Task: estimate the PBEsol+DMFT result for orthorhombic BaNi₂Ga₅ [Immm].
Answer: largest long-lived d-shell local moment in the paramagnetic state 0.019 μB, max. instantaneous d moment 0.971 μB and quasiparticle mass enhancement 1/Z 1.084